Task: estimate the r2SCAN meta-GGA result for SiGe₅N₈ [Pm] (+1.6% biaxial strain parallel to (001)) (remark: doubtful).
Answer: hole conductivity effective mass (directional harmonic mean) 1.583 m₀